{"compound": "Si", "system": "substitutional boron dopant neighboring a substitutional nitrogen dopant, in its lowest form at each charge", "method": "HSE06", "remark": "a charge isn't stable at this strain", "change in formation energy at +2% biaxial strain in the (001) plane in the most favourable orientation (charge -1, Fermi level at the valence band top) [meV]": 268}